Simulation summary

According to SevenNet-0 (machine-learned potential), tetragonal Sr2RuSnO6 in I4/m, #87 has a lowest zone-center optical phonon frequency (negative if imaginary) of -81.15 cm⁻¹.
According to PBEsol, orthorhombic ordered W0.5Mo0.5 in Cmme, #67 (+1.6% biaxial strain in the (001) plane) has a lowest zone-center optical phonon frequency (negative if imaginary) of 106.5 cm⁻¹.
At the EAM (force field) level, tetragonal CoCuAl2 in P4/mmm, #123 (at 4 GPa) (remark: without LO-TO splitting) shows an ω_max(Γ) of 304 cm⁻¹.
At the r2SCAN level, hexagonal Ag2InSn in P-6m2, #187 shows a mean density of states in a window of roughly ±0.2 eV centred on EF of 0.379 states/eV per atom.
According to LDA, monoclinic Ge9Sn2Si in Cm, #8 has a shortest Sn–X distance (X in the first shell) of 2.576 Å and a largest Sn–ligand distance in the first coordination shell of 2.595 Å.
According to PBE+rVV10L, Ba2TiRuO6 in Fm-3m has a magnetization M of 0.20 μ_B/atom.
At the PBE level, trigonal La3YO6 in P3m1, #156 (-0.5% biaxial strain in the (0001) plane) (remark: doubtful) shows a reciprocal of the direction-averaged inverse hole effective mass of 2.494 m0.
At the PBEsol level, a sheet of Zr3SSe3Te2 shows a mean density of states in a window of roughly ±0.2 eV centred on EF of 0.238 states/eV per atom.
At the BLYP level, cubic LiGa3 in Pm-3m, #221 shows a mean density of states in a window of roughly ±0.2 eV centred on EF of 0.431 states/eV per atom, a Voigt–Reuss–Hill shear modulus of 8.21 GPa, an E_VRH of 22.58 GPa, a c11 of 44.80 GPa, a c12 of 22.69 GPa and a c44 of 6.72 GPa.
At the r2SCAN+D3(BJ) level, LiC in Fm-3m shows a mean density of states in a window of roughly ±0.2 eV centred on EF of 0.546 states/eV per atom, an average vF of 5.621 10⁵ m/s and an E − E(Immm) of 2116 meV per atom.
At the PBE0 level, GaAl2Sb3 in I-4m2 (+1% uniaxial strain along [001], other dimensions held) shows a calculated Eg^dir of 2.073 eV.
At the PBEsol level, tetragonal NaBiSn2O6 in P4mm, #99 shows an electron effective mass m* of 0.25 m0.
At the PBE level, orthorhombic Ru3Ti in Immm, #71 shows a calculated Eg of 0.00 eV.
At the r2SCAN level, trigonal In6NP3Sb2 in P3m1, #156 (-0.8% uniaxial strain along [1-100]) shows a mean transverse strain ε_trans of 0.254 %.
At the RPBE level, Sb2TaReO8 in I-4 shows a magnetization M of 0.08 μ_B/atom.
At the PBEsol level, hexagonal manganese sulfide (MnS) in P63/mmc, #194 shows an average vF of 2.718 10⁵ m/s and a highest spin magnetic moment among all atomic sites of 3.028 Bohr magnetons. Experiment gives MnS (α, Fm-3m) an ordered moment of 5 μB (for Mn, 4.2 K).
At the PET-OMat-S (machine-learned potential) level, rhombohedral NiCuAl5 in R3m, #160 shows a formation energy per atom of -0.15 eV per atom.
At the PET-MAD-S 1.6 (machine-learned potential) level, cubic Na2WSe4 in Fd-3m, #227 shows a bulk modulus B of 25 GPa.
At the PBEsol+SOC level, a nanosheet of HfTaS2Te2 (+1% biaxial strain in its plane) shows a mean density of states in a window of roughly ±0.2 eV centred on EF of 0.523 states/eV per atom.
At the MACE-MPA-0 (machine-learned potential) level, orthorhombic Sr2HfZrO6 in Pmna, #53 shows a maximum zone-centre vibrational frequency of the computational cell of 763.2 cm⁻¹ and a total energy with respect to the C2/m-ordered phase of 0.763 meV per atom.
According to MEAM (force field), tetragonal MnFeCo3Ni3 in P-4m2, #115 has a lowest zone-center optical phonon frequency (negative if imaginary) of 139.1 cm⁻¹.
At the SCAN level, LaTiAl2O6 in I-42m (at 1.5 GPa) shows a magnetization M of 0.10 μ_B/atom.
At the HSE06 level, Pb2HfTiO6 in Pmm2 shows a calculated Eg^dir of 3.630 eV.
According to PBE, orthorhombic strontium hafnate (SrHfO3) in Imma, #74 has a lattice parameter a of 5.846 Å, a unit-cell edge length b of 8.209 Å, a c lattice constant of 5.853 Å, a ρ of 7.428 g/cm^3, an average nearest-neighbour interatomic distance of 2.184 Å and a shortest O–X distance (X in the first shell) of 2.097 Å. Measurements on SrHfO3 (orthorhombic perovskite, Pnma) find a density of 7.6 g/cm³.
According to B3LYP, rhombohedral Ge2ZrSnO6 in R3m, #160 (+1% biaxial strain in the (10-10) plane) has a calculated Eg of 3.98 eV.
At the optB86b-vdW level, SiC2 in P-3m1 (-0.5% biaxial strain in the (0001) plane) shows an energy relative to the unstrained structure of 0.845 meV per atom and a ⟨σ∥⟩ (tension positive) of -2.873 GPa.
According to PET-OMat-S (machine-learned potential), RuCoIr2Si8 in P2/m has a lowest zone-center optical phonon frequency (negative if imaginary) of 56.48 cm⁻¹.
At the PBE0@PBE level, monoclinic CdZnNb2S7 in C2, #5 (+1.5% biaxial strain in the (001) plane) shows a calculated Eg^dir of 2.312 eV.
According to PBEsol, BAlN2 in P-4m2 has an electron effective mass m* of 0.42 m0.
According to r2SCAN, cubic NiNbMo2 in Fm-3m, #225 (remark: without LO-TO splitting) has an ω_max(Γ) of 232 cm⁻¹.
According to PBEsol, orthorhombic AuAgSe in Pmmm, #47 (at 15 GPa) has a ρ of 10.66 g/cm^3, an average nearest-neighbour interatomic distance of 2.433 Å and an average Au-site bond length (2 nearest neighbors) of 2.402 Å.
According to PBE, tetragonal InAlO3 in I4/mcm, #140 (remark: doubtful) has a reciprocal of the direction-averaged inverse hole effective mass of 2.358 m0.